r2SCAN meta-GGA gives CaPd3B (Cmcm) an average Bader volume of Ca of 12.3 Å³, an average Bader volume of Pd of 19.5 Å³ and an average Bader volume of B of 7.3 Å³.